Computed values

| compound | space group | theory | remark | result |
|---|---|---|---|---|
| tetragonal PdTaHg | P4/nmm | PBEsol | without LO-TO splitting | highest zone-center phonon frequency 202 cm⁻¹ |
| tetragonal Ga₅CuHf | P4/mmm | r2SCAN | - | resistivity from phonons at 300 K (in the basal plane) 25.43 μΩ cm; resistivity from phonons at 300 K (along c) 29.26 μΩ cm; electron-phonon coupling constant λ 0.793; electrons' mean free path at 300 K 4.768 nm |
| tetragonal MoFeLaC₂ | I-4m2 | LDA | - | density of states within about 0.4 eV of the Fermi level 0.676 states/eV per atom |
| rhombohedral RhCaCl₆ | R-3m | MS0 | - | density of states within about 0.2 eV of the Fermi level 1.472 states/eV per atom |